Computed values

When RbBr2F11 (I4/mcm) is calculated with DFT-r2SCAN, the atomic volume is 19.2 Å3/atom.
We ran r²SCAN+rVV10 shifted to the HSE06 gap on BaSnP2 (No. 122) and found that its refractive index in the long-wavelength limit is 3.03, its high-frequency dielectric constant is 9.21, its real part of the complex refractive index at 589 nm is 3.60, its Δn (long-wavelength limit) is 0.388, its 589 nm birefringence is 0.507 and its energy at which direct absorption first reaches 1 per micrometre is 1.90 eV.
When Cu2MnAsO6 (No. 1) is calculated with r²SCAN+U, the average QTAIM atomic volume of Cu is 9.0 Å³, the average QTAIM atomic volume of Mn is 8.3 Å³, the average QTAIM atomic volume of As is 6.0 Å³ and the average QTAIM atomic volume of O is 11.1 Å³.
We ran r²SCAN shifted to the HSE06 gap with spin–orbit coupling on Li2PbSiSe3S (No. 8) and found that its n (λ = 589 nm, E at 65° to a) is 3.00, its refractive index (589 nm, 24° from c) is 3.30 and its n (E ∥ b, λ = 589 nm) is 3.43.